Calculated properties

CuO3V in Cmcm, orthorhombic; DFT (PBEsol); electronic density of states near the Fermi level (within about 0.2 eV): 0.296 states/eV per atom
AgCuInPd in P4mm, tetragonal; optB88-vdW; electronic density of states near the Fermi level (within about 0.2 eV): 0.343 states/eV per atom; mean carrier speed at the Fermi energy: 8.511 10⁵ m/s
Ni3SiZn3 in R-3m, rhombohedral, lattice fixed to that of Ni3Zn3Ga; rev-vdW-DF2 (remark: doubtful); electronic density of states near the Fermi level (within about 0.2 eV): 0.513 states/eV per atom
LaAg2Al2 in I4/mmm, +0.75% biaxial strain in the (110) plane; DFT-LDA; electronic density of states near the Fermi level (within about 0.2 eV): 0.653 states/eV per atom; ΔE vs. the undeformed cell: 0.811 meV/atom; average in-plane stress (tensile positive): 0.848 GPa
AgTi2 in I4/mmm, tetragonal, +2% axial strain along [100] at fixed cross-section; GAM; electronic density of states near the Fermi level (within about 0.2 eV): 0.754 states/eV per atom; mean carrier speed at the Fermi energy: 3.026 10⁵ m/s; ΔE vs. the undeformed cell: 2.320 meV/atom; uniaxial stress (tension positive): 3.700 GPa
D0a NbNi3; LDA (VWN); electronic density of states near the Fermi level (within about 0.2 eV): 0.652 states/eV per atom
TiSnS2Te2 in P3m1; HSE06+D3(BJ); electronic density of states near the Fermi level (within about 0.2 eV): 0.175 states/eV per atom
Mo2Nb3Pd in P4/mmm, tetragonal; DFT (PBEsol); electronic density of states near the Fermi level (within about 0.2 eV): 0.889 states/eV per atom; Hill shear modulus: 63.32 GPa; modulus of elasticity (Hill average): 173.2 GPa; second-order elastic constant C11: 356.5 GPa; second-order elastic constant C12: 163.5 GPa; second-order elastic constant C13: 150.4 GPa
CuInScY in F-43m, cubic; DFT (PBEsol); electronic density of states near the Fermi level (within about 0.2 eV): 0.902 states/eV per atom; mean carrier speed at the Fermi energy: 2.243 10⁵ m/s; Hill shear modulus: 26.11 GPa; modulus of elasticity (Hill average): 70.39 GPa; second-order elastic constant C11: 105.5 GPa; second-order elastic constant C12: 63.21 GPa
Ba2SrY in Cmmm, orthorhombic; OFR2; electronic density of states near the Fermi level (within about 0.2 eV): 1.383 states/eV per atom; mean carrier speed at the Fermi energy: 2.127 10⁵ m/s
CGeSi2 in Fmm2, orthorhombic; r2SCAN meta-GGA; electronic density of states near the Fermi level (within about 0.2 eV): 0.036 states/eV per atom
Ag2CoCuN2Pb4 in I4/mmm, tetragonal; BEEF-vdW; electronic density of states near the Fermi level (within about 0.2 eV): 0.528 states/eV per atom
IrNb2Ru5 in Amm2, orthorhombic, lattice fixed to that of V2Ru5Ir; r2SCAN meta-GGA; electronic density of states near the Fermi level (within about 0.2 eV): 1.114 states/eV per atom
NbTi in Fd-3m, cubic; AM05; electronic density of states near the Fermi level (within about 0.2 eV): 1.935 states/eV per atom; mean carrier speed at the Fermi energy: 3.346 10⁵ m/s
BaO6Os2 in P-31m, trigonal; HSE06 hybrid DFT; electronic density of states near the Fermi level (within about 0.2 eV): 0.268 states/eV per atom; Hill shear modulus: 22.95 GPa; modulus of elasticity (Hill average): 64.08 GPa; second-order elastic constant C11: 195.1 GPa; second-order elastic constant C12: 161.0 GPa; second-order elastic constant C13: 60.12 GPa
Cu2HfSi2 in I4/mmm, tetragonal; HSE12s+SOC; electronic density of states near the Fermi level (within about 0.2 eV): 0.184 states/eV per atom
AuPd6Pt in Fm-3m, cubic; GAM; electronic density of states near the Fermi level (within about 0.2 eV): 1.883 states/eV per atom
LaPdPt4 in F-43m, cubic; revTPSS; electronic density of states near the Fermi level (within about 0.2 eV): 0.572 states/eV per atom
InIr2Mg in Fm-3m, cubic; r2SCAN+rVV10; electronic density of states near the Fermi level (within about 0.2 eV): 0.269 states/eV per atom; mean carrier speed at the Fermi energy: 9.683 10⁵ m/s
MoPt2-type Pt2W; DFT (PBEsol); electronic density of states near the Fermi level (within about 0.2 eV): 0.548 states/eV per atom; mean carrier speed at the Fermi energy: 5.702 10⁵ m/s
AlZr3 in P-6m2, on the lattice of MgZr3; WC; electronic density of states near the Fermi level (within about 0.2 eV): 1.342 states/eV per atom; mean carrier speed at the Fermi energy: 2.409 10⁵ m/s
Ag5MgSr in I-4m2, tetragonal, uniaxial [001] strain of +0.75%; optB88-vdW; electronic density of states near the Fermi level (within about 0.2 eV): 0.381 states/eV per atom
TiPd5Si4 in P4/mmm, on the lattice of TiRu5Si4; r2SCAN meta-GGA; electronic density of states near the Fermi level (within about 0.2 eV): 0.442 states/eV per atom; spin polarisation in the vicinity of the Fermi level: 5.89 %; maximum local spin moment: 0.725 μ_B
iron monosilicide in Pm-3m, cubic, biaxial ε_∥ = -1%, (111) plane; MS0; electronic density of states near the Fermi level (within about 0.2 eV): 0.084 states/eV per atom; ΔE vs. the undeformed cell: 2.526 meV/atom; average in-plane stress (tensile positive): -4.243 GPa
RuZr2 in I4/mmm, tetragonal; SCAN; electronic density of states near the Fermi level (within about 0.2 eV): 0.925 states/eV per atom; mean carrier speed at the Fermi energy: 3.527 10⁵ m/s
Ir4PdPt3 in I4/mmm, on the lattice of Co4PdPt3; r2SCAN+rVV10; electronic density of states near the Fermi level (within about 0.2 eV): 1.085 states/eV per atom
Ca2Cu2Sn in Cmmm, orthorhombic, lattice fixed to that of Y2Cu2Sn; r2SCAN meta-GGA; electronic density of states near the Fermi level (within about 0.2 eV): 0.502 states/eV per atom
HfSc2Te4 in Cmmm, orthorhombic, ε_biax = +2% in the (001) plane, all other strains zero; WC; electronic density of states near the Fermi level (within about 0.2 eV): 0.649 states/eV per atom
Ca2IrNi in R3m, rhombohedral; rVV10; electronic density of states near the Fermi level (within about 0.2 eV): 1.153 states/eV per atom; mean carrier speed at the Fermi energy: 2.064 10⁵ m/s; spin polarisation in the vicinity of the Fermi level: -18.22 %; maximum local spin moment: 0.107 μ_B
Ga2Ir2MgY in P-3m1, trigonal, biaxial ε_∥ = -2%, (0001) plane; r2SCAN+D3(BJ)-ATM+SOC; electronic density of states near the Fermi level (within about 0.2 eV): 0.266 states/eV per atom; ΔE vs. the undeformed cell: 14.88 meV/atom; average in-plane stress (tensile positive): -7.018 GPa
tungsten in Pm-3n, cubic, biaxial ε_∥ = -0.75%, (001) plane; DFT (PBEsol); electronic density of states near the Fermi level (within about 0.2 eV): 0.309 states/eV per atom; ΔE vs. the undeformed cell: 4.118 meV/atom; average in-plane stress (tensile positive): -5.582 GPa
manganese aluminum in Pm-3m, cubic, biaxial ε_∥ = +1%, (111) plane; r2SCAN+SOC; electronic density of states near the Fermi level (within about 0.2 eV): 0.520 states/eV per atom; maximum local spin moment: 3.394 μ_B; max. abs. orbital moment on a single atom: 0.011 μ_B; vs measured: unstrained MnAl (τ, P4/mmm): ordered moment = 1.94 μB (for Mn)